Q: What does r2SCAN meta-GGA give for Cu1 Pb1 Sm1 (space group No. 186)?
A: The states at the Fermi level per eV per atom of its element (Sm 5d) is 0.24, the states at the Fermi level per eV per atom of its element (Cu 3d) is 0.034, the states at the Fermi level per eV per atom of its element (Pb 6s) is 0.002 and the states at the Fermi level per eV per atom of its element (Pb 6p) is 0.073.